Calculated properties

## NaLaTi2O6 (sodium lanthanum titanate) in P4/mmm, No. 123
HSE06 results
calculated Eg^dir: 3.663 eV

## Li2GeO3 (lithium metagermanate) in Cmc2_1, No. 36
LDA results
remark: doubtful
hole effective mass (harmonic mean over directions): 2.776 mₑ

## LaYPt4Ga4 in P4mm, +2% biaxial strain in the (001) plane
PET-OMat-S (machine-learned potential) results
strain energy: 2.050 meV/atom
average in-plane stress (tensile positive): 0.793 GPa

## NaInO2 in R-3m, +2% uniaxial strain along [11-20]
LAK results
remark: doubtful
hole effective mass (harmonic mean over directions): 1.684 mₑ

## ScB7N8 in P-6m2, No. 187
PBE+D3(BJ) results
volume: 9.9 A^3/atom

## GeSiO4 in Cmmm, +2.4% uniaxial strain along [100]
PBE results
total (electronic + ionic) dielectric constant: 14.9

## Pb2LaTaO6 in P4/mmm, No. 123
PBE results
remark: doubtful: the gap is so narrow that the bands may be crossed or inverted
calculated Eg^dir: 0.099 eV

## CoNiCuAl3 in Cmcm, No. 63
PBEsol results
min. optical phonon freq. at Γ (imag. as negative): -66.76 cm⁻¹

## Ga3P2N in Cmc21, +2.4% uniaxial strain along [001], other dimensions held
HSE06@PBE results
calculated Eg^dir: 2.352 eV

## TiWSn6 in C2/m
PBE results
density of electronic states g(E) within roughly 0.2 eV on either side of the Fermi level: 0.803 states/eV per atom
degree of spin polarisation around EF: 7.34 %
largest local spin magnetic moment μ_spin: 0.454 μ_B

## Mo3VS7Se in Cm, No. 8, 2 GPa
PBE+D3(BJ) results
volume: 16.7 A^3/atom

## ScGa3O6 in Cm, No. 8
MACE-MPA-0+D3(BJ) (machine-learned potential) results
E_form: -2.43 eV per atom

## Pt2TeSe3 in P2/m, No. 10
r²SCAN+D3(BJ) results
remark: doubtful
density of electronic states g(E) within roughly 0.4 eV on either side of the Fermi level: 0.234 states/eV per atom

## ZrTiSeS3O2, atomically thin sheet, ε_biax = +4% in plane
r²SCAN results
remark: doubtful
IP: 6.01 eV

## Ta3VC2 in P6_3/mmc, No. 194
PBEsol results
magnetic moment per atom: 0.20 μB per atom

## Zr3Si3N8 in P-6, No. 174, at the lattice parameters of Ge3Si3N8
HSE06@PBE results
calculated bandgap: 2.11 eV

## Mg2SSe in P-4m2
SevenNet-0 (machine-learned potential) results
bulk elastic modulus: 49 GPa

## Sn3Ge2 in P4/mbm, No. 127, +0.5% strain applied along the [110] axis
PBE results
density of electronic states g(E) within roughly 0.2 eV on either side of the Fermi level: 0.492 states/eV per atom

## Ru4HfTaSi4 in P4/mmm, No. 123
BLYP results
E_form: -0.36 eV per atom

## Cd2SeTe in P3m1, +2.25% biaxial strain in the (0001) plane, other dimensions held
PBE results
average nearest-neighbour interatomic distance: 2.761 Å
d_min(Cd–first shell): 2.706 Å
distance from Cd to its farthest first-shell neighbor: 2.888 Å

## HfZr3O8 in Pmm2, No. 25, -1.6% strain applied along the [010] axis
PBEsol results
lattice parameter a: 3.613 Å
unit-cell edge length b: 7.041 Å
unit-cell parameter c: 5.173 Å
crystal density: 7.321 g/cm3
average nearest-neighbour interatomic distance: 2.064 Å
d_min(O–first shell): 2.049 Å

## MgCd2CoO4 in P3m1
PBEsol+U results
remark: not the ground state
largest local spin magnetic moment μ_spin: 2.661 μ_B

## Mg2BiBr in R3m, No. 160
PBE+D3(BJ) results
min. optical phonon freq. at Γ (imag. as negative): 33.68 cm⁻¹

## Sn2S2SeTe in P3m1, No. 156
LDA results
calculated bandgap: 0.00 eV

## sinoite (disilicon dinitride oxide), biaxial ε∥ = +1%, (001) plane
revPBE+D3(BJ) results
effective mass of electrons: 0.48 mₑ

## Nb5S4 in I4/m, No. 87
GFN1-xTB (tight binding) results
bulk elastic modulus: 63 GPa

## Co2ZrTiO6 in R3
rigid-ion Morse (force field) results
Voigt–Reuss–Hill shear modulus: 63.14 GPa
Young's modulus (Voigt–Reuss–Hill average): 165.6 GPa
C11: 295.9 GPa
C12: 119.8 GPa
C13: 74.71 GPa
C33: 214.9 GPa

## Yb2SO in P4/mmm, No. 123, +2% (001) biaxial strain, out-of-plane dimension fixed
r²SCAN results
strain energy: 9.683 meV/atom
average in-plane stress (tensile positive): 4.138 GPa

## HfVO4 in P2_1/c, No. 14
PBEsol results
remark: doubtful
density of electronic states g(E) within roughly 0.4 eV on either side of the Fermi level: 0.422 states/eV per atom
degree of spin polarisation around EF: 96.22 %

## Mn3SnN in R-3m, No. 166, +2.4% (0001) biaxial strain, out-of-plane dimension fixed
r²SCAN results
calculated bandgap: 0.00 eV

## Cu3PdN in Pm-3m, No. 221, biaxial ε∥ = +3%, (110) plane
PBE results
density of electronic states g(E) within roughly 0.2 eV on either side of the Fermi level: 0.118 states/eV per atom
strain energy: 14.43 meV/atom
average in-plane stress (tensile positive): 6.512 GPa

## wurtzite SiGe in P63mc
PBEsol results
calculated bandgap: 0.33 eV
measured: Si0.5Ge0.5 (alloy, amorphous): optical gap = 1.43 eV (film, hydrogenated a-Si,Ge:H, about 50 at.% Ge, magnetron sputtered, Tauc plot)